Simulation summary

formula & system & theory & remark & isotropic ¹¹⁹Sn hyperfine coupling a [MHz] & axial ¹¹⁹Sn hyperfine coupling b (A∥ = a + 2b) [MHz] \\
\hline
cassiterite (tin(IV) oxide) & chromium-for-tin substitution (Cr$_\text{Sn}$), charge +2, spin 1, about C2v symmetry, nucleus: Sn with 6 O at 2.02 to 2.21 Å, 4.08 Å from the atom with the most spin, mean of 2 alike & r2SCAN on HSE06 geometries & the isotropic part lacks core polarization & 62.4 & 2.95 \\